DFT results

* monoclinic In₄SSe₂Te₃ [Cm], Br(Te) (site 1 of 3), 1/9 substitution: rVV10 unit-cell parameter a 7.300 Å, unit-cell edge length b 4.143 Å, unit cell dimension c 19.75 Å, ⟨d⟩ from the doped site to its 6 NNs 3.241 Å, ΔV/V (per-atom volumes) -1.116 %
* monoclinic Ta₆Nb₂CN₃ [P2/m]: r²SCAN unit-cell parameter a 5.374 Å, unit-cell edge length b 3.106 Å, unit cell dimension c 9.742 Å
* tetragonal Mg₂SiO₄ [I4₁/amd], Nb(Mg), 1/8 substitution: r²SCAN unit-cell parameter a 5.768 Å, unit cell dimension c 8.146 Å, ⟨d⟩ from the doped site to its 6 NNs 2.189 Å, ΔV/V (per-atom volumes) 3.799 %
* Cu2InGaTe4 [I-42m]: r²SCAN unit-cell parameter a 6.144 Å, unit cell dimension c 12.20 Å
* L12 AuCu₃, Y(Au), 1/8 substitution: r²SCAN unit-cell parameter a 3.765 Å, ⟨d⟩ from the doped site to its 12 NNs 2.733 Å, ΔV/V (per-atom volumes) 2.283 %
* cubic Pt₇In [Fm-3m]: r²SCAN unit-cell parameter a 7.952 Å
* cubic Ag₇Cu [Fm-3m], Zn(Cu), 1/4 substitution: GGA-PBEsol unit-cell parameter a 8.026 Å, ⟨d⟩ from the doped site to its 12 NNs 2.853 Å, ΔV/V (per-atom volumes) 0.435 %
* ZrTiFe2 [P4/mmm], Nb substituting for Ti, 1 in 8: r²SCAN unit-cell parameter a 3.050 Å, unit cell dimension c 6.138 Å, ⟨d⟩ from the doped site to its 8 NNs 2.593 Å, ΔV/V (per-atom volumes) 0.514 %